PBE run on HfTaSi [Fmmm] finished: density of electronic states g(E) within roughly 0.2 eV on either side of the Fermi level = 0.567 states/eV per atom
PBEsol run on ZnSiS3 [R3m], sheet, 3 layers finished: density of electronic states g(E) within roughly 0.2 eV on either side of the Fermi level = 0.237 states/eV per atom
LDA run on CuSnO2 [P4mm], 2D form, 3 monolayers (remark: doubtful) finished: density of electronic states g(E) within roughly 0.2 eV on either side of the Fermi level = 0.506 states/eV per atom
PBEsol run on γ′-Co3Al (111), 6.1 Å thick layer finished: density of electronic states g(E) within roughly 0.2 eV on either side of the Fermi level = 1.415 states/eV per atom, spin polarization near the Fermi level = -74.55 %, max. atomic spin moment m_s = 1.553 μB
PBE run on B82-Zr2Al (11-20), 4.9 Å thick layer finished: density of electronic states g(E) within roughly 0.2 eV on either side of the Fermi level = 1.581 states/eV per atom
vdW-DF-C09 run on CoNiSi2 [Pmn21], (100) surface, 4.8 Å film finished: density of electronic states g(E) within roughly 0.2 eV on either side of the Fermi level = 0.613 states/eV per atom
LDA run on Sc3Al [Pm-3m] finished: density of electronic states g(E) within roughly 0.2 eV on either side of the Fermi level = 1.377 states/eV per atom, Fermi-surface average of v_F = 2.329 10⁵ m/s
PBEsol run on TiSi (010) [Cmmm], 12.4 Å thick layer finished: density of electronic states g(E) within roughly 0.2 eV on either side of the Fermi level = 0.676 states/eV per atom